MACE-MPA-0 (machine-learned potential) predicts that TiWCo5CuAl4 in Pmmm, no. 47 has a Hill shear modulus of 67.43 GPa, an aggregate Young's modulus Y (VRH) of 181.4 GPa, a Poisson's ratio (Voigt–Reuss–Hill average) of 0.345, a polycrystalline longitudinal elastic wave velocity vl of 6.049 km s⁻¹, a vt (polycrystal) of 2.940 km s⁻¹ and a Debye temperature (elastic) of 425.2 K.

PET-OMat-S (machine-learned potential) predicts that CdSn4Se5 in R-3m has a Hill shear modulus of 15.34 GPa, an aggregate Young's modulus Y (VRH) of 41.69 GPa, an elastic constant C11 of 67.19 GPa, an elastic constant C12 of 39.82 GPa, an elastic constant C13 of 40.10 GPa and an elastic constant C33 of 67.37 GPa.

MACE-MPA-0 (machine-learned potential) predicts that TiRu2Ni in P4/mmm, no. 123 (on the lattice of WRu2Ni) has a Hill shear modulus of 60.95 GPa, an aggregate Young's modulus Y (VRH) of 163.8 GPa, an elastic constant C11 of 292.3 GPa, an elastic constant C12 of 147.6 GPa, an elastic constant C13 of 174.3 GPa and an elastic constant C33 of 161.6 GPa.

SevenNet-0 (machine-learned potential) predicts that Y2ScIrAl3Sn2 in Amm2 has a Hill shear modulus of 20.50 GPa, an aggregate Young's modulus Y (VRH) of 55.94 GPa, a Poisson's ratio (Voigt–Reuss–Hill average) of 0.365, a polycrystalline longitudinal elastic wave velocity vl of 3.907 km s⁻¹, a vt (polycrystal) of 1.804 km s⁻¹ and a Debye temperature (elastic) of 217.6 K.